First-principles data

At the r2SCAN meta-GGA level, In2Al2NP3 (space group Amm2, no. 38) shows a min. optical phonon freq. at Γ (imag. as negative) of 56.06 cm⁻¹.